Computed values

pentatitanium trisilicide (space group P6_3/mcm), randomly located titanium vacancy defects (V_Ti), defect concentration 10% on the Ti sublattice, 6.2 per 100 sites overall, FM starting configuration / DFT-PBEsol (remark: relaxed without spin) / atomic RMSD from ideal lattice sites: 0.09 Å / peak principal strain w.r.t. the perfect crystal of equal volume, any cell, error up to 2 percentage points: 0.8 %
TiSi (space group Pnma), randomly placed Ti atoms on Si sites, 12.0 per 100 lattice sites, or 24% of the Si sites, begun with parallel moments / DFT-PBEsol (remark: the lattice partly rebuilt itself on relaxing; a cell changed shape, which a film might not allow; relaxed without spin) / atomic RMSD from ideal lattice sites: 0.29 Å / peak principal strain w.r.t. the perfect crystal of equal volume, any cell, error up to 2 percentage points: 8.6 %
copper (space group Fm-3m), random distribution of W on the Cu sublattice, N_defects/N_sites = 2.9/100 / DFT-PBEsol / atomic RMSD from ideal lattice sites: 0.04 Å / peak principal strain w.r.t. the perfect crystal of equal volume, any cell, error up to 2 percentage points: 0.6 %